First-principles data

According to r2SCAN+rVV10, In₃Al₇Sb₁₀ [C222] has a bulk elastic modulus of 54 GPa.

According to r2SCAN meta-GGA, wurtzite-derived ZnSiN₂ has a shear modulus G of 127 GPa and a modulus of elasticity in tension of 318 GPa.

At the r2SCAN+rVV10 level, As₂S₃ [I2₁3] shows a formation enthalpy of 0.0 eV/atom. In the lab, As2S3 (orpiment, P21/c) shows a formation enthalpy of -96.2 kJ/mol (298.15 K).

At the r2SCAN+rVV10 level, K₂SrB₃CN₂ [C2] shows an E_compound − E_competing phases of 89 meV/atom.

According to r2SCAN meta-GGA, a Sc₄SiS₂(131) slab [Cmcm] has a surface energy γ of 1.1 J m⁻².

At the r2SCAN meta-GGA level, Cs₃Ga₁₃As₁₀ [R3̄] shows an area-weighted mean surface energy from the Wulff construction of 0.54 J m⁻², an area fraction of the dominant facet family in the Wulff shape of 29 %, an ECS flatness of 1, a Wulff shape elongation of 1, a sphericity (Wulff construction) of 0.96 and a formation energy E_f of 5 nm NPs of -0.304 eV/atom.

According to HSE06 hybrid DFT, Ba10Au3I17 [P21/m] has a calculated minimum direct band gap of 2.10 eV.

At the r2SCAN meta-GGA level, YCu₂ScS₄ [P2/m] shows an E_compound − E_competing phases of -6 meV/atom.

According to HSE06 hybrid DFT, Ag₂PbSe₃ [Cc] has a calculated minimum direct band gap of 0.10 eV and a calculated electronic band gap Eg with SOC included of 0.00 eV.

According to GGA-PBEsol, the (11-20) surface of Zn3Re4Si5O6N10 [R3m] has a VBM depth below vacuum of 5.3 eV.

At the py-sc-fermi, on r2SCAN's energies with HSE06's band edges level, CaSnGeO₅ [C2/c] (put: donor, on: anion, density: 20, kelvin: 300, level: hse06-edges, depth: 0.03) (remark: with a chosen level of 0.03 eV) shows a log₁₀ of the 300 K free-electron density in electrons per cubic centimeter of 14.4 and an EC − EF at 300 K of 0.26 eV.

According to HSE06 hybrid DFT, Na₆(BO₄)(BO₃) [P1̄] has a calculated electronic band gap of 4.8 eV.

At the r2SCAN meta-GGA level, FeCo₂Ni₂ [P4̄m2] shows a maximum local magnetic moment of 3.12 Bohr magnetons, a μ_0M_s of 1.72 T, an absolute spin polarisation at the Fermi level of 49 % and an E(lowest non-FM order) − E(FM) of 25 meV per magnetic atom.

According to r2SCAN meta-GGA, Ta4Pt3Te6S8 [P-3] has a ρ of 7.82 g cm⁻³, an E_compound − E_competing phases of 7 meV/atom, an E_coh per atom of 4.94 eV/atom and an electronic density of states at the Fermi level N(EF) of 0.25 per eV per atom.

At the r2SCAN meta-GGA level, GeV₂O₄(OH)₂ [Pnma] shows a maximum local magnetic moment of 1.41 Bohr magnetons, a μ_0M_s of 0.00 T and an E(lowest non-FM order) − E(FM) of -41 meV per magnetic atom.

According to r2SCAN meta-GGA, NaSi₆N₄ [Cc] has a formation enthalpy of -0.8 eV/atom.

At the r2SCAN+rVV10 level, Zn5Sn2Si3N10 [I-4] shows a shear modulus G of 97 GPa and a modulus of elasticity in tension of 249 GPa.

According to a search for surface states (r2SCAN+rVV10), MgHg₃Te₄ [P4̄3m] (remark: a narrow gap among heavy atoms, without spin-orbit coupling) has a calculated band gap of the surface at the semilocal level of 0.37 eV.

At the r2SCAN meta-GGA level, a Li₄SrSi₂S₂(011̄1) slab [P3̄m1] shows a surface energy γ of 0.6 J m⁻².

According to r2SCAN+rVV10, a Mg₃AlSb₂P(100) slab [C222₁] (remark: may be polar) has a surface energy γ of 0.9 J m⁻².

At the r2SCAN meta-GGA level, a MgBeSn₂P₄(103) slab [I4̄] (remark: may be polar) shows a surface energy γ of 0.9 J m⁻².

At the r2SCAN meta-GGA level, the (110) surface of ZrIr [Pmma] shows a surface energy γ of 1.8 J m⁻².

At the r2SCAN meta-GGA level, Rb₂Ag₂HfTe₄ [P4₂/mcm] shows a bulk elastic modulus of 20 GPa.

According to r2SCAN meta-GGA, the (0001) surface of GeSb [R-3m] has a surface energy γ of 0.2 J m⁻².